Calculated properties

Task: estimate the r²SCAN+rVV10 result for the (10-3) face of BiCaO3 (#14) (remark: may be polar).
Answer: E_surf 1.00 J/m^2

Q: What does r²SCAN+rVV10 give for the (100) surface of HgCd7Te8 (F-43m)?
A: The E_surf is 0.44 J/m^2.

Task: estimate the DFT-PBEsol result for the (041) face of CaCuIn2 (#63).
Answer: E_surf 0.85 J/m^2

Q: What does DFT-r2SCAN give for the (301) face of Pd8Pu (#139)?
A: The E_surf is 1.43 J/m^2.

Task: estimate the RPBE result for the (021) surface of In5Bi2Te (Cm) (remark: perhaps lowered by a distortion).
Answer: E_surf 0.18 J/m^2

Q: What does DFT-r2SCAN give for the (100) face of beta-BeO?
A: The E_surf is 1.03 J/m^2.

Q: What does r²SCAN+rVV10 give for the (10-11) face of AlK6Na3Sb4 (#194) (remark: may be polar)?
A: The E_surf is 0.43 J/m^2.

Q: What does r²SCAN+rVV10 give for the (010) face of AgSe3Sn2 (#12)?
A: The E_surf is 0.43 J/m^2.

Q: What does DFT-r2SCAN give for the (111) face of CaGdPt4 (#216)?
A: The E_surf is 1.49 J/m^2.

Q: What does DFT-r2SCAN give for the (100) face of CoGaMnV (#215)?
A: The E_surf is 2.07 J/m^2.

Task: estimate the DFT-r2SCAN result for the (001) face of O6Pb2TiZr (#99).
Answer: E_surf 0.72 J/m^2

Q: What does DFT-r2SCAN give for the (210) surface of NbPdSi (Pnma)?
A: The E_surf is 1.97 J/m^2.

Task: estimate the r²SCAN+rVV10 result for the (230) face of BeN4Si2Zn (#7) (remark: may be polar).
Answer: E_surf 2.75 J/m^2

Task: estimate the DFT-r2SCAN result for the (01-18) face of beta-CoHO2 (spin-paired calculation).
Answer: E_surf 1.21 J/m^2

Task: estimate the r²SCAN+rVV10 result for the (331) surface of TiRh2Cu (Fm-3m).
Answer: E_surf 2.61 J/m^2

Q: What does r²SCAN+rVV10 give for the (21-32) face of In2Pd3Sr (#191)?
A: The E_surf is 1.29 J/m^2.

Task: estimate the DFT-r2SCAN result for the (10-11) surface of Ca2Ag12Ga5 (R-3m).
Answer: E_surf 0.89 J/m^2

Task: estimate the r²SCAN+rVV10 result for the (011) surface of CaInBr3 (Cmcm).
Answer: E_surf 0.25 J/m^2

Q: What does DFT-r2SCAN give for the (1-20) face of CoMo3Nb8O32 (#1) (remark: may be polar)?
A: The E_surf is 0.62 J/m^2.

Task: estimate the DFT-r2SCAN result for the (11-20) face of Al3Ti2Zr3 (#193).
Answer: E_surf 1.99 J/m^2

Q: What does r²SCAN+rVV10 give for the (131) surface of K2HfSe3 (C2/m)?
A: The E_surf is 0.34 J/m^2.

Q: What does DFT-r2SCAN give for the (311) face of full-Heusler GeRu2Ti?
A: The E_surf is 2.85 J/m^2.

Q: What does DFT-r2SCAN give for the (0001) face of BiO6Pr3 (#148) (remark: may be polar)?
A: The E_surf is 0.95 J/m^2.

Task: estimate the DFT-r2SCAN result for the (101) surface of In2TeO6 (P42/mnm).
Answer: E_surf 1.35 J/m^2

Task: estimate the DFT-r2SCAN result for the (20-21) face of BFe4Lu (#191).
Answer: E_surf 2.43 J/m^2

Q: What does DFT-r2SCAN give for the (130) face of Ge2KPt (#63)?
A: The E_surf is 0.54 J/m^2.

Q: What does r²SCAN+rVV10 give for the (110) face of AsZr3 (#86)?
A: The E_surf is 1.90 J/m^2.

Q: What does DFT-r2SCAN give for the (0001) surface of GdHf2N3 (P-3m1)?
A: The E_surf is 1.93 J/m^2.

Task: estimate the r²SCAN+rVV10 result for the (011) surface of Ba2SiTe4 (P21/m).
Answer: E_surf 0.32 J/m^2

Q: What does DFT-r2SCAN give for the (112) face of Mg2SSe (#115)?
A: The E_surf is 0.59 J/m^2.

Task: estimate the DFT-r2SCAN result for the (111) face of DyP2Rh2 (#129).
Answer: E_surf 1.15 J/m^2

Task: estimate the DFT-r2SCAN result for the (210) face of NiO6TeTi (#102) (remark: may be polar).
Answer: E_surf 1.28 J/m^2